Simulation summary

Compound & Symmetry & Theory & Result \\
\hline
Na$_{8}$OS$_{3}$ & I4/mmm & TDDFT on the F centre (PBE0, in an embedded cluster) & mean energy of the F centre's absorption band by TDDFT 2.62 eV; photon energy of the lowest part of the F centre's band by TDDFT 2.34 eV; splitting of the F centre's band by TDDFT 0.84 eV \\
MgAlSbTe & Pca2$_{1}$ & DFT (r2SCAN) & electronic permittivity by r2SCAN 7.18 \\